- NiCl2 adsorbed on Si-terminated NiSi2(111) precovered with 7.8 H per nm², 1.15 nm² cell: rev-vdW-DF2 (remark: this method missed its lab check on clean surfaces; the layer rearranges into a higher form than its reference, and a lower one may exist; it may split as it lands) binding energy to the surface (negative if bound) -2.49 eV, change in adsorption energy relative to the clean surface (positive = weaker binding) 0.69 eV
- N₂H₄ on C₆H₆/Mo(110) at a precoverage of 1.7 C₆H₆/nm², periodic surface cell of 1.75 square nanometres: optB88-vdW//rev-vdW-DF2 (remark: the same calculation in rev-vdW-DF2 missed its lab check on clean surfaces) binding energy to the surface (negative if bound) -1.37 eV
- AlI3 adsorbed on Al/Sc-terminated Al3Sc(111) precovered with 4.3 N(CH3)2 per nm², 1.16 nm² cell: r2SCAN+rVV10//rev-vdW-DF2 (remark: the same calculation in rev-vdW-DF2 missed its lab check on clean surfaces; an adsorbed state may be short-lived) binding energy to the surface (negative if bound) -0.75 eV
- Mo(C6H6)2 adsorbed on bare Co(0001), coverage 1.19 per nm², intact: rev-vdW-DF2 (remark: the same calculation in r2SCAN+rVV10 missed its lab check; partly dissociated, with a bond stretched by over 18%) ΔE_ads (negative means binding) -1.71 eV
- adsorption structure of SiF₄ on bare, non-hydroxylated β-Si₃N₄(0001), associative (non-dissociative) adsorption at 0.67 nm⁻²: HSE06-D3//r2SCAN+rVV10 (remark: not checked against measurements; partly dissociated, with a bond stretched by over 18%; the surface is metastable, as it has a lower form; at best metastable, as a reacted form is lower in r2SCAN+rVV10) ΔE_ads (negative means binding) -0.95 eV
- RuH₂(PF₃)₄ on Ru(0001) with 7.5 preadsorbed O atoms per nm², periodic surface cell of 1.59 square nanometres: r2SCAN+rVV10//rev-vdW-DF2 (remark: the same calculation in rev-vdW-DF2 missed its lab check on clean surfaces; an adsorbed state may be short-lived; it may split as it lands) binding energy to the surface (negative if bound) -1.78 eV
- RuO4 adsorbed on Ru/Si-terminated CsCl-type RuSi(110) precovered with 16.5 Ru per nm², periodic surface cell of 0.97 square nanometres: r2SCAN+rVV10//rev-vdW-DF2 (remark: the same calculation in rev-vdW-DF2 missed its lab check on clean surfaces; the surface itself rearranges; may include the slab's own magnetism; it may split as it lands) binding energy to the surface (negative if bound) -7.85 eV, change in adsorption energy relative to the clean surface (positive = weaker binding) -2.41 eV
- chd adsorbed on Ir(111) precovered with 1.9 hfac per nm², 1.61 nm² cell, chd: 1,3-cyclohexadiene, hfac: hexafluoroacetylacetonate: optB88-vdW//rev-vdW-DF2 (remark: the same calculation in rev-vdW-DF2 missed its lab check on clean surfaces) binding energy to the surface (negative if bound) -2.49 eV